Simulation summary

Compound	Symmetry	System	Theory	Remark	Result
NTi	Fm-3m, #225	ordered alloy formed by replacing 1 out of every 8 Ti atoms with Hf, neutral Ti7HfN8 cell of symmetry Fm-3m, in tension along [100], other stresses relaxed	DFT-PBEsol	-	true axial stress σ<sub>t</sub> under 13.7% tensile strain 34.5 GPa; true axial stress σ<sub>t</sub> under 15% tensile strain 34.4 GPa; true axial stress σ<sub>t</sub> under 17.5% tensile strain 33.6 GPa
polar orthorhombic HfO<sub>2</sub>	Pca2<sub>1</sub>, #29	defect pair of a zirconium substitutional on hafnium and an yttrium substitutional on hafnium, charge +1, spin 1, about C1 symmetry, nucleus: O with 2 Hf at 2.02 to 2.12 Å and 1 Y at 2.42 Å, 2.34 Å from the atom with the most spin	r2SCAN on HSE06 geometries	the electron may be partly the host's own; in a test radical the isotropic part was over 25% off the all-electron value	isotropic hyperfine interaction with the oxygen-17 nucleus -28.4 MHz; uniaxial hyperfine constant b of the oxygen-17 nucleus (A∥ = a + 2b) -28.8 MHz
Ru_B in free-standing monolayer h-BN	-	-	DFT-HSE06	such values missed their lab check	(+/0) donor level above the valence band 0.47 eV; vacuum-referenced (+1/0) charge transition level -6.10 eV; (0/−) acceptor level above the valence band 3.99 eV; vacuum-referenced (0/-1) charge transition level -2.58 eV
neutral Si–Ge bond hydrolysis in Si(OH)F<sub>2</sub>–GeH<sub>3</sub> (SiGe cluster model) in water	-	3 further explicit waters, in pure water, associative path	PBE0-D3(BJ)/SMD//B3LYP-D4	this method missed its lab check; ωB97M-V's barriers for Ge and SiGe are far above those from measured etch rates	ΔG‡ at 25 °C (maximum rise in G from the reactants or any prior minimum) 67.7 kJ/mol; per-bond log10 TST rate (rate in s⁻¹) in water alone at T = 25 °C 0.9
elementary step Ni(C<sub>2</sub>H<sub>5</sub>)Cl* + * → Ni(C<sub>2</sub>H<sub>4</sub>)Cl* + H* on Ni(111)	-	-	harmonic transition-state theory on optB88-vdW//rev-vdW-DF2	the same calculation in rev-vdW-DF2 missed its lab check on barriers	log10(k<sub>1</sub>/s⁻¹), forward step, T = 200 °C 6.4; log10(k<sub>1</sub>/s⁻¹), forward step, T = 300 °C 7.5; log10(k<sub>1</sub>/s⁻¹), forward step, T = 400 °C 8.2; log10 of the reverse rate coefficient in s⁻¹ per surface site at 300 °C, for unit coverages of the reacting species 4.2
Rh(EtCp)(cod) adsorbed on Rh(111) precovered with 7.6 O per nm²	-	1.57 nm² cell, cod: 1,5-cyclooctadiene	r2SCAN+rVV10//rev-vdW-DF2	the same calculation in rev-vdW-DF2 missed its lab check on clean surfaces; includes a transfer of charge that depends on the cell, and is probably overstated; the layer has a lower arrangement that the search missed; the search may have missed a lower arrangement of the layer; the slab's lower magnetic state isn't used; it binds differently on the clean surface	coverage-induced change in adsorption energy from the clean surface (positive if weaker) 0.40 eV
an extra Cl atom in amorphous TiSi	-	in one cell, at the most stable site, with nearby atoms Ti 2.46, Ti 2.47, Ti 2.51, Ti 2.55, Ti 2.70, Ti 2.83 Å away	DFT-r2SCAN	a most stable site has a host atom moved to another place, and a lower one may have been missed; a learned potential made the glass	vibration frequency of the softest of the three chlorine modes in a static host 178 cm^-1; middle of the three Cl normal-mode frequencies in a rigid host 244 cm^-1; frequency of the highest of three localized Cl vibrations with the host held fixed 282 cm^-1
monoclinic O<sub>2</sub>Zr	-	iron substitutional on zirconium, charge -1, 5 unpaired electrons, no free-carrier scattering, 1e20 defects/cm³	r2SCAN + T-matrix and Boltzmann transport	this method missed its lab check on dopants that give free carriers; the defect's scattering is probably a little low; leaves out scattering by the defect's spin or reorientation; the host's anharmonic force constants fit less well than usual	average phonon-defect relaxation rate 1/τ at 1.5 THz, force-constant change only 5.0 ns⁻¹; average phonon-defect relaxation rate 1/τ at 2 THz, force-constant change only 35 ns⁻¹; average phonon-defect relaxation rate 1/τ at 3 THz, force-constant change only 79 ns⁻¹; average phonon-defect relaxation rate 1/τ at 4 THz, force-constant change only 88 ns⁻¹; average phonon-defect relaxation rate 1/τ at 6 THz, force-constant change only 78 ns⁻¹; average phonon-defect relaxation rate 1/τ at 8 THz, force-constant change only 97 ns⁻¹
interstitial H near the interface between nitrided SiO<sub>2</sub> and the (11-20) face of 4H-SiC	-	2.3 Å into the amorphous SiO2 from interface 1, bonded to 1 N at charge +1, bonded to 1 Si at charge -1	DFT-r2SCAN	one site in one model; one charge is only metastable; its depth differs with its charge; the same calculation in HSE06 missed its lab check	+1/0 CTL referenced to the 4H-SiC VBM 3.40 eV
pristine Cu(111)	-	C atom (bonded to 2 H, N and C) of intact adsorbed (3-dimethylaminopropyl)dimethylindium, coverage 1.14 per nm²	r2SCAN ΔSCF on r2SCAN+rVV10 geometries	not checked against measurements; partly dissociated, with a bond stretched by over 18%; at best metastable, as a reacted form is lower	core-level C 1s binding-energy shift (relative to C bonded to 2 H, N and C in gaseous InMe2(dmp), after adding the adsorbate-free surface's work function) -1.23 eV; initial-state part of the C 1s shift (relative to C bonded to 2 H, N and C in gaseous InMe2(dmp), after adding the adsorbate-free surface's work function) 0.72 eV; final-state (screening) part of the C 1s shift (relative to C bonded to 2 H, N and C in gaseous InMe2(dmp), after adding the adsorbate-free surface's work function) -1.95 eV
amorphous In-Ga-Zn oxide (In:Ga:Zn = 1:1:2)	-	O atom (bonded to 2 In and 1 Ga; 3.06 Å from the defect) at interstitial H (charge -1; as H on metal; nearest metals Zn at 1.7 Å, In at 2.0 Å, In at 2.8 Å, Zn at 3.1 Å and Ga at 3.4 Å)	DFT-r2SCAN	such values missed their lab check; a learned potential made the glass; usually not the lowest form at this charge	¹⁷O quadrupole coupling C_Q (eQV_zz/h) 5.15 MHz; electric-field-gradient (EFG) asymmetry η 0.73
Ni(CO)4 adsorbed on Al/Ni-terminated NiAl(110) precovered with 4.3 CO per nm²	-	0.94 nm² cell	RPBE//rev-vdW-DF2	the same calculation in rev-vdW-DF2 missed its lab check on clean surfaces; an adsorbed state may be short-lived; it may split as it lands	adsorbate binding energy (negative = attractive) 0.41 eV; coverage-induced change in adsorption energy from the clean surface (positive if weaker) 0.81 eV